Calculated properties

r²SCAN+rVV10 run on otherwise clean GaAs(110), reaction Cl* → Cl(g) (desorption of a radical) at a surface Ga atom, a neighbouring As bears nothing, 1.35 nm² cell finished: initial-state length of the breaking Ga–Cl bond = 2.20 Å
r²SCAN with HSE06 band edges run on ordered Hf₀.₅Zr₀.₅O₂ (P2₁), Zn substituting for Hf, an ordered alloy (remark: a further charge may be stable) finished: highest stable charge state = 2 e
r²SCAN with HSE06 band edges run on Zn4SeS3 (P-43m), Gd on Zn's site, an ordered alloy (remark: a charge may not be stable; the host's gap may be too narrow; the carriers may be the host's own; this method missed its lab check; 4f levels left out) finished: E(+/-) - E_VBM = 2.98 eV, E_CBM - E(+/-) = 0.06 eV
PBE0-D3(BJ)/SMD//B3LYP-D4 run on reaction of the SiGe model cluster Si(OH)₃-GeH₃ with HF₂⁻ and NH₄⁺ in water that breaks the Si–Ge bond, 3 further explicit waters, etchant at 1 mol/L, its parts already together, associative path (remark: this method missed its lab check) finished: G(reactant complex) − G(separated reactants) at 25 °C = 5.2 kJ/mol, G_rel of the 1st TS (forming Si–F bond, 25 °C, zero at separated reactants) = 44.8 kJ/mol, Gibbs free energy at 25 °C of adduct intermediate Int1 referenced to the infinitely separated reactants = 32.8 kJ/mol, relative free energy of TS2 at 25 °C (Si-Ge cleavage, separated reactants taken as zero) = 42.0 kJ/mol, Gibbs free energy of the second intermediate (bond cleaved, new group on the central atom) relative to the separated reactants at 25 °C = 18.4 kJ/mol, free energy of the third transition state (2 hydrogen transfers) relative to the isolated reactants at 25 °C = 25.8 kJ/mol
ωB97X-D3(BJ) run on gaseous Ru(OSi(OH)(OSiH3)2)Cp(CO)2 finished: dipole moment = 5.22 D
r²SCAN run on amorphous indium-zinc oxide (1:3 In:Zn), O atom (bonded to 2 In and 2 Zn; 3.21 Å from the defect) at an O vacancy (charge 0; the missing O was bonded to 2 In and 1 Zn; nearest metals Zn at 1.2 Å, In at 1.9 Å, In at 2.1 Å, Zn at 3.2 Å and Zn at 3.4 Å) (remark: not checked against measurements; a learned potential made the glass; with the core hole its sign may differ) finished: initial-state O 1s binding energy relative to the average for oxygen in the defect-free film = 0.04 eV, initial-state contribution to the O 1s binding energy shift, referenced to the same atom with no defect present = 0.04 eV
r²SCAN+rVV10 run on GaN(101̄0) surface without adsorbates, reaction SiH2Cl2(g) → SiH2Cl* + Cl* (dissociative adsorption; SiH2Cl goes to the Ga atom and Cl to the N atom) at two top atoms that face each other across a trough (bare Ga and bare N), 1.32 nm² cell finished: transition-state interatomic distance of the Si–Ga bond made in the reaction = 2.72 Å, transition-state interatomic distance of the Cl–N bond made in the reaction = 1.95 Å, R(Si-Cl) in the transition-state geometry, bond broken = 2.77 Å, minimum possible magnitude of the imaginary frequency at the saddle point = 297 cm^-1
HSE06 run on O interstitial near the interface between HfO₂/SiO₂ and Si₀.₇₅Ge₀.₂₅(001) strained to Si, 0.9 Å into the amorphous SiO2 from interface 1, the upper (001) face of Si0.75Ge0.25 against SiO2, bonded to 2 Si at charge 0, bonded to 2 Si at charge -2 (remark: one site in one model; its rebonding leaves an atom further out short of a bond; the defect moves or rebonds away from this site) finished: total spin magnetisation in charge state 0 = 0.00 μ_B, distance from the O atom to its nearest bonded neighbor, Si, in the 0 charge state = 1.626 Å, intrinsic atomic orbital (IAO) partial charge of O in charge state 0 = -0.92 e
r²SCAN molecular dynamics run on bare TiN(100), one impact of a neutral 25 eV Ar atom, incident along the normal, on a line that passes 1.08 Å from N at the top and 1.12 Å from Ti 0.2 Å below the top, slab at 0 K (remark: one trajectory, not a mean) finished: Ar projectile depth at deepest penetration (from the topmost host atom, positive downward) = -0.67 Å, r_min(projectile–N) over the trajectory = 1.83 Å, r_min(projectile–Ti) over the trajectory = 1.68 Å, max. recoil KE of any Ti slab atom = 6.97 eV, max. recoil KE of any N slab atom = 3.11 eV
r²SCAN on r²SCAN+rVV10 geometries run on (0001) face of hexagonal-phase La₂O₃ after hydroxylation, with OH at an areal density of 10.0 nm⁻², C atom (bonded to N and 2 C) of intact adsorbed aniline, coverage 0.83 per nm² (remark: one of several forms of this termination; the surface is metastable, as it has a lower form; a bond of the surface opens; a little less sure, as it converged slowly) finished: q_Bader(C) with the core hole (hole charge included) = -0.81 e, core-hole-induced increase in the adsorbate's Bader electron count (overestimates CT) = 0.13
GGA-PBEsol run on α-cristobalite SiO₂(101) with a single-silanol density of 4.9 nm⁻², band of the O-H stretch of OH bonded to Si (one mode per cell) at the reacting site before the step O-SiMe3* + SiH2(NEt2)2 → O-SiH2(NEt2)* + SiMe3(NEt2) (earlier: SiMe3(NMe2) binds at O-H and loses NMe2 as HNMe2), 1.6 nm² cell (remark: not checked against measurements; rough, from few k-points) finished: integrated IR absorption intensity per cell, summed over both in-plane polarisations = 250 km/mol
HSE06 on r²SCAN geometries (VASP) run on C (carbon) (Fd3̄m), B_C at the (111) intrinsic stacking fault, charge 0, with its carrier, as in a heavily doped crystal (remark: not checked against measurements; the cell has little or no gap) finished: E_seg at the site nearest the fault plane, negative for binding = -0.207 eV
r²SCAN on r²SCAN+rVV10 geometries run on amorphous InGaZnO4 with 6.9 OH per nm², N atom (bonded to 2 C and In; accepting an H bond from O) of intact adsorbed In(NMe2)3, coverage 0.86 per nm² (remark: one small patch, and a learned potential made the glass; the surface is metastable, as it has a lower form) finished: initial-state Bader charge of N (no core hole) = -1.23 e, q_Bader(N) with the core hole (hole charge included) = -1.17 e, core-hole-induced increase in the adsorbate's Bader electron count (overestimates CT) = 0.21
HSE06 on r²SCAN geometries run on amorphous 10:1:1 indium-gallium-zinc oxide, In atom (bonded to 6 O; to 5 O without the defect; 2.80 Å from the defect) at interstitial H (charge -1; as a hydroxyl; nearest metals In at 2.4 Å, In at 2.7 Å, In at 2.8 Å, Ga at 2.9 Å and In at 3.4 Å) (remark: such values missed their lab check, which had only other elements; a learned potential made the glass; the structure isn't a minimum in HSE06; it may ionize in a larger cell; metals trap two of the electrons, and in HSE06 such forms are almost never as stable as charge +1; includes a lasting rearrangement of the glass) finished: ¹¹⁵In NQCC (C_Q) = 479 MHz
HSE06-D3(BJ)//r²SCAN+rVV10 with a ωB97M-V cluster correction run on β-Si3N4(0001) with 6.0 NH2 and 6.0 NH per nm², etch step (*N)2(*NH)Hf(NH2) + HF(g) → (*N)2(*NH)HfF + NH3(g) (HF replacing NH2; Hf in place of the reacting Si atom; the site also has a dative bond to *NH), 1.50 nm² cell (remark: r2SCAN+rVV10 missed its lab check on barriers; a higher saddle may lie on the way; the saddle covers only a later part of the step; the saddle covers only part of the step; the saddle may be that of another motion) finished: backward activation energy E_a,b (adsorbed products as reference) = 0.23 eV
HSE06 run on 4H-silicon carbide (P6₃mc), pair made of a missing Si atom and a F interstitial defect, on the quasi-cubic site of Si, net spin 2 μB at charge -1 and 1 μB at charge -2 (remark: the spin is unsure; such barriers missed their lab check, and real ones can be far lower) finished: Marcus electron-capture barrier, q = -1 = 0.05 eV
r²SCAN+rVV10 run on a single Fe adatom at a close-packed step of Ir(100) (remark: this method missed its lab check on barriers) finished: terrace hopping barrier, upper terrace = 1.068 eV, migration barrier along the step bottom, by hopping = 0.774 eV, step-descent barrier by hopping, from the upper step edge = 1.362 eV, Ehrlich-Schwoebel (ES) barrier, hopping mechanism, as descent saddle minus terrace saddle = 0.408 eV, step-descent barrier by exchange, from the upper step edge = 1.662 eV, Ehrlich–Schwöbel barrier via atomic exchange (saddle-point energy at the step minus that on the terrace) = 0.708 eV
GGA-PBEsol run on bare Ni(111), band of the Ni-O stretch of O bonded to Mo and Ni (2 modes per cell) at the reacting site after the step MoO2Cl2 → MoO2Cl* + Cl*, 0.8 nm² cell (remark: the product may have lower forms) finished: average bond length for the stretching mode = 1.938 Å
r²SCAN+rVV10 run on RuCp2 adsorbed on bare Ag(111), coverage 0.87 per nm², intact finished: adsorbate net charge from Bader analysis = 0.02 e, adsorption-induced work function change = -0.74 eV
rev-vdW-DF2 run on cyclo[CCHCHCHCH] adsorbed on Si-terminated MnP-type RhSi(011) (axes b < a < c) precovered with 15.2 Si per nm², 1.58 nm² cell finished: smallest bond length between C of the adsorbate and Si of the surface = 1.86 Å, longest C-C bond length in the adsorbate = 1.50 Å, longest C-H bond length in the adsorbate = 1.10 Å
DD-PBE0 on HSE06 geometries run on monoclinic zirconia (P2₁/c), pair made of N substituting for O and Sc substituting for Zr, charge -1, spin 1/2, on the O site with 4 Zr at a mean 2.21 Å, about C1 symmetry, nucleus: N with 3 Zr at 2.15 to 2.21 Å and 1 Sc at 2.56 Å, part of the defect and with the most spin (remark: this charge is never the stable one) finished: ¹⁴N isotropic hyperfine coupling constant = 14.5 MHz, ¹⁴N dipolar HFCC A_dip (A∥ = A_iso + 2A_dip) = 35.3 MHz, ¹⁴N quadrupole coupling constant e²qQ/h = 6.11 MHz, integrated spin magnetization in the atom's Voronoi volume = 0.798 electrons
GGA-PBEsol run on clean Ru(0001) surface, band of the symmetric C-H stretch of CH3 bonded to N (mixed with the symmetric C-H stretch of CH2 bonded to N and Ru; one mode per cell) at the reacting site after the step NMe2* → MeN=CH2* + H* (earlier: NMe2 is adsorbed alone), 1.0 nm² cell (remark: not checked against measurements; the product may have lower forms) finished: integrated IR absorption intensity per cell, polarised along the surface normal = 0.2 km/mol
HSE06//r²SCAN+rVV10 run on HBr-adsorbed rutile SnO₂(110) (surface density 7.0 HBr nm⁻², no preadsorbed species), 1.29 nm² cell (remark: a rebuilt layer, which a real surface needn't reach; sensitive to the slab's thickness) finished: E_VBM − E_vac for the upper half of the slab = -8.06 eV, lowest unoccupied state in the upper half of the slab, referenced to the vacuum level = -6.56 eV
binary-encounter-Bethe (BEB) theory on G0W0 levels//ωB97X-D3(BJ) run on gaseous LuMe2, name: dimethyllutetium (remark: not checked against measurements) finished: electron-impact ionisation rate coefficient for Maxwellian electrons at kT = 2 eV = 1.2e-15 m³/s, electron-impact ionisation rate coefficient for Maxwellian electrons at kT = 3 eV = 6e-15 m³/s, electron-impact ionisation rate coefficient for Maxwellian electrons at kT = 5 eV = 2.7e-14 m³/s, electron-impact ionisation rate coefficient for Maxwellian electrons at kT = 10 eV = 1.1e-13 m³/s